DFT results

[PBEsol] SrIn6Ga2 in P4/mmm, tetragonal, neutral H_i, 36-atom supercell, referenced to the pure elements: defect formation energy = 0.57 eV